[TPSS] WMo2S6, free-standing 2D crystal, +1.2% biaxial strain in its plane: hole effective mass (harmonic mean over directions) = 2.865 m_0
[PBE] cubic BaTiO3 (Pm-3m), -2% biaxial strain in the (111) plane: hole effective mass (harmonic mean over directions) = 1.142 m_0, strain-induced change in total energy = 12.93 meV atom⁻¹, mean in-plane stress σ∥ (positive = tensile) = -7.840 GPa
[GLLB-SC] SnPtS2Se2, free-standing 2D crystal, +1% uniaxial strain in its plane, at right angles to a shortest lattice vector: hole effective mass (harmonic mean over directions) = 0.447 m_0
[AM05] cubic SrTiO3 (remark: doubtful): hole effective mass (harmonic mean over directions) = 1.127 m_0
[PBEsol] chalcopyrite AgInS2 (I-42d), -1% biaxial strain in the (110) plane (remark: doubtful: the gap is so narrow that the bands may be inverted): hole effective mass (harmonic mean over directions) = 0.149 m_0
[PBE] ordered Sn1.5Ge1.5N4 (R3) (remark: doubtful): hole effective mass (harmonic mean over directions) = 1.730 m_0
[revPBE] A-type Y2O3 (P-3m1), +0.5% biaxial strain in the (0001) plane: hole effective mass (harmonic mean over directions) = 0.928 m_0, strain-induced change in total energy = 0.435 meV atom⁻¹, mean in-plane stress σ∥ (positive = tensile) = 1.308 GPa
[PBEsol] BaPbHf2O6 (P4/mmm) (remark: doubtful): hole effective mass (harmonic mean over directions) = 0.558 m_0
[PBE] TiGeO4 (Pmmm), +2% uniaxial strain along [100]: hole effective mass (harmonic mean over directions) = 1.699 m_0, strain-induced change in total energy = 4.613 meV atom⁻¹, applied uniaxial stress (σ > 0 for tension) = 7.115 GPa
[AM05] rutile TiO2 (P42/mnm): hole effective mass (harmonic mean over directions) = 3.567 m_0; vs expt.: TiO2 (anatase, I41/amd): hole mass 0.8 m_e
[PBE] ordered K0.8Na0.2Cl (C2/m), -1% biaxial strain in the (001) plane: hole effective mass (harmonic mean over directions) = 1.731 m_0, strain-induced change in total energy = 1.196 meV atom⁻¹, mean in-plane stress σ∥ (positive = tensile) = -0.359 GPa
[r2SCAN+D4] δ-MgB2H8, -0.5% biaxial strain in the (100) plane: hole effective mass (harmonic mean over directions) = 2.055 m_0, strain-induced change in total energy = 0.088 meV atom⁻¹, mean in-plane stress σ∥ (positive = tensile) = -0.152 GPa
[PBE] KMgSb (P4/nmm), -1.5% biaxial strain in the (110) plane (remark: doubtful): hole effective mass (harmonic mean over directions) = 0.524 m_0
[rSCAN] La2ScAlO6 (I4/m), +1.5% biaxial strain in the (100) plane: hole effective mass (harmonic mean over directions) = 1.030 m_0
[PBEsol] Mg2TiSiO6 (R3): hole effective mass (harmonic mean over directions) = 1.645 m_0
[PBEsol] ZnSiCS (P3m1), on the lattice of CdSiCS: hole effective mass (harmonic mean over directions) = 0.410 m_0